Calculated properties

amorphous Ga-Zn-O with Ga:Zn = 1:5, O atom (neighbours Ga at 1.88 Å (which has 4 O), Ga at 1.89 Å (4 O), Zn at 2.06 Å (3 O), Zn at 2.31 Å (4 O); 3.66 Å from the defect) at an O vacancy holding one H (charge 0; as H on metal; the missing O was bonded to 1 Ga and 3 Zn; nearest metals Ga at 1.6 Å, Zn at 2.0 Å, Zn at 2.1 Å, Zn at 2.8 Å and Ga at 3.2 Å)
functional: HSE06 on r2SCAN geometries
remark: a learned potential made the glass; this form is never the stable one in HSE06
net s spin on the atom (in its PAW sphere): 0.005 electrons
net p spin on the atom (in its PAW sphere): 0.027 electrons

amorphous InGaZnO_x (In/Ga/Zn molar ratio 4/1/1), In atom (neighbours O at 2.03, 2.07, 2.11 and 2.13 Å; nearest metal Ga at 3.25 Å; 2.49 Å from the defect) at an O vacancy (charge +1; the missing O was bonded to 4 In; nearest metals In at 2.2 Å, In at 2.3 Å, In at 2.5 Å, In at 2.7 Å and Ga at 3.3 Å)
functional: r²SCAN
remark: a learned potential made the glass; it may ionize in a larger cell; this form is never the stable one in HSE06
net s spin on the atom (in its PAW sphere): 0.006 electrons
net p spin on the atom (in its PAW sphere): 0.000 electrons
net d spin on the atom (in its PAW sphere): 0.000 electrons

am-In₂O₃, H atom (neighbours In at 1.80 Å (which has 4 O); nearest O at 2.85 and 2.94 Å) at an O vacancy holding one H (charge 0; as H on metal; the missing O was bonded to 3 In; nearest metals In at 2.1 Å, In at 2.5 Å, In at 2.5 Å, In at 3.3 Å and In at 3.6 Å)
functional: LAK on r2SCAN geometries
remark: a learned potential made the glass; it may ionize in a larger cell; this form is never the stable one in HSE06
net s spin on the atom (in its PAW sphere): 0.008 electrons

amorphous InGaZnO₄ with a low mass density of 4.75 g cm⁻³, In atom (neighbours O at 2.09, 2.09, 2.14, 2.15 and 2.20 Å; nearest metal Ga at 2.79 Å; 4.57 Å from the defect) at an O vacancy (charge +1; the missing O was bonded to 1 In and 2 Ga; nearest metals Ga at 1.9 Å, In at 2.2 Å, Ga at 2.6 Å, Zn at 3.2 Å and Zn at 3.3 Å)
functional: r²SCAN
remark: a learned potential made the glass; this form is never the stable one in HSE06
net s spin on the atom (in its PAW sphere): 0.005 electrons
net p spin on the atom (in its PAW sphere): 0.002 electrons
net d spin on the atom (in its PAW sphere): 0.001 electrons

amorphous InGaZnO_x (In/Ga/Zn molar ratio 3/2/1), Ga atom (neighbours O at 1.88, 1.88 and 1.92 Å; H at 1.66 Å; nearest metal In at 2.96 Å; 1.66 Å from the defect) at an O vacancy holding one H (charge 0; as H on metal; the missing O was bonded to 2 In, 1 Ga and 1 Zn; nearest metals Ga at 1.9 Å, In at 2.4 Å, Zn at 2.5 Å, In at 2.6 Å and In at 3.6 Å)
functional: HSE06 on r2SCAN geometries
remark: a learned potential made the glass; it may ionize in a larger cell; this form is never the stable one in HSE06
net s spin on the atom (in its PAW sphere): -0.003 electrons
net p spin on the atom (in its PAW sphere): 0.016 electrons
net d spin on the atom (in its PAW sphere): 0.015 electrons

amorphous InGaZnO_x (In/Ga/Zn molar ratio 2/3/1), H atom (neighbours Ga at 1.57 Å (which has 3 O); nearest O at 2.49 and 2.64 Å) at an O vacancy holding one H (charge 0; as H on metal; the missing O was bonded to 1 In and 2 Ga; nearest metals In at 2.0 Å, Zn at 2.2 Å, In at 3.1 Å, Ga at 3.2 Å and Ga at 3.2 Å)
functional: HSE06 on r2SCAN geometries
remark: a learned potential made the glass; this form is never the stable one in HSE06
net s spin on the atom (in its PAW sphere): 0.001 electrons

amorphous In-Ga-Zn oxide (In:Ga:Zn = 2:1:2), In atom (neighbours O at 2.09, 2.14, 2.17, 2.18, 2.29 and 2.29 Å; nearest metal Ga at 3.10 Å; 4.94 Å from the defect) at an O vacancy (charge +1; the missing O was bonded to 1 In, 1 Ga and 1 Zn; nearest metals Ga at 1.9 Å, Zn at 2.1 Å, Zn at 2.6 Å, In at 3.0 Å and Ga at 3.7 Å)
functional: HSE06 on r2SCAN geometries
remark: a learned potential made the glass; this form is never the stable one in HSE06
net s spin on the atom (in its PAW sphere): 0.003 electrons
net p spin on the atom (in its PAW sphere): 0.002 electrons
net d spin on the atom (in its PAW sphere): 0.001 electrons

amorphous Ga-Zn oxide (Ga:Zn = 5:1), O atom (neighbours Ga at 1.81 Å (which has 4 O), Ga at 1.90 Å (3 O), Ga at 1.97 Å (5 O); 3.77 Å from the defect) at an O vacancy holding one H (charge 0; as H on metal; the missing O was bonded to 3 Ga; nearest metals Ga at 1.8 Å, Ga at 1.9 Å, Ga at 2.8 Å, Ga at 2.9 Å and Zn at 3.4 Å)
functional: r²SCAN
remark: a learned potential made the glass; the structure isn't a minimum in HSE06; this form is never the stable one in HSE06
net s spin on the atom (in its PAW sphere): 0.009 electrons
net p spin on the atom (in its PAW sphere): 0.080 electrons

amorphous In-Zn-O with In:Zn = 1:2, In atom (neighbours O at 2.12, 2.17, 2.18, 2.19 and 2.20 Å; nearest metal Zn at 2.87 Å; 2.19 Å from the defect) at an O vacancy (charge +1; the missing O was bonded to 3 In and 2 Zn; nearest metals Zn at 1.8 Å, In at 2.2 Å, In at 2.4 Å, Zn at 2.5 Å and In at 2.7 Å)
functional: LAK on r2SCAN geometries
remark: a learned potential made the glass; it may ionize in a larger cell; this form is never the stable one in HSE06
net s spin on the atom (in its PAW sphere): 0.034 electrons
net p spin on the atom (in its PAW sphere): 0.036 electrons
net d spin on the atom (in its PAW sphere): 0.010 electrons

amorphous InGaZnO_x (In/Ga/Zn molar ratio 2/1/3), O atom (neighbours Zn at 1.91 Å (which has 5 O), Zn at 2.01 Å (4 O), Zn at 2.04 Å (5 O), Zn at 2.09 Å (4 O); 2.38 Å from the defect) at interstitial H (charge 0; as H on metal; nearest metals Zn at 1.8 Å, Zn at 1.9 Å, Zn at 2.6 Å, Ga at 2.6 Å and Zn at 3.0 Å)
functional: HSE06 on r2SCAN geometries
remark: a learned potential made the glass; the structure isn't a minimum in HSE06; this form is never the stable one in HSE06
net s spin on the atom (in its PAW sphere): 0.007 electrons
net p spin on the atom (in its PAW sphere): 0.095 electrons

am-Ga₂O₃, Ga atom (neighbours O at 1.84, 1.85, 1.87 and 1.89 Å; nearest metal Ga at 2.93 Å; 4.32 Å from the defect) at an O vacancy (charge +1; the missing O was bonded to 3 Ga; nearest metals Ga at 1.7 Å, Ga at 2.1 Å, Ga at 2.4 Å, Ga at 3.2 Å and Ga at 3.4 Å)
functional: LAK on r2SCAN geometries
remark: a learned potential made the glass; this form is never the stable one in HSE06
net s spin on the atom (in its PAW sphere): 0.003 electrons
net p spin on the atom (in its PAW sphere): 0.002 electrons
net d spin on the atom (in its PAW sphere): 0.000 electrons

amorphous In-Zn-O with In:Zn = 2:1, O atom (neighbours Zn at 1.98 Å (which has 5 O), Zn at 2.02 Å (4 O), In at 2.14 Å (5 O); 2.31 Å from the defect) at interstitial H (charge 0; as H on metal; nearest metals Zn at 1.7 Å, Zn at 2.4 Å, In at 2.8 Å, In at 3.1 Å and Zn at 3.2 Å)
functional: HSE06 on r2SCAN geometries
remark: a learned potential made the glass; the structure isn't a minimum in HSE06; this form is never the stable one in HSE06
net s spin on the atom (in its PAW sphere): 0.007 electrons
net p spin on the atom (in its PAW sphere): 0.146 electrons